| formula | symmetry | functional | ΔEf [eV/atom] | measured |
|---|---|---|---|---|
| TmHg | Pm-3m | r2SCAN | -0.58 | - |
| Na3In4Te8 | P422 | r²SCAN+rVV10 | -0.60 | - |
| CuSe2 | R-3m | r2SCAN | -0.11 | CuSe2 (phase not stated): formation enthalpy = -41.2 kJ/mol, or -0.142 eV/atom (298.15 K, mean of calorimetric and electrochemical values) |
| perovskite-type RbNbO3 | Amm2 | r2SCAN | -2.70 | - |
| ideal β-cristobalite SiO2 | - | r2SCAN | -3.00 | formation enthalpy = -209.3 kcal/mol, or -3.025 eV/atom (β-cristobalite, 298 K) |
| CoGeF6 | R-3 | r²SCAN+U | -2.58 | - |
| ThRh2B2C | I4/mmm | r2SCAN | -0.74 | - |
| LiMg2Ni2Sb2 | R3m | r2SCAN | -0.44 | - |
| CsCuMgTe2 | Cccm | r²SCAN+rVV10 | -0.89 | - |
| CaNbPt | F-43m | r2SCAN | -0.03 | - |
| Na2Ge2O5 | P21/c | r2SCAN | -1.90 | - |
| KNO | P2_1/m | r2SCAN | -0.85 | - |
| Cs2RbNa2H5 | I4/mmm | r²SCAN+rVV10 | -0.29 | - |
| Tl4OF2 | C2/m | r²SCAN+rVV10 | -1.32 | - |
| Mg5CuHg3 | P-62m | r2SCAN | -0.11 | - |
| enargite-type Cu3PSe4 | - | HSE06 | -0.28 | - |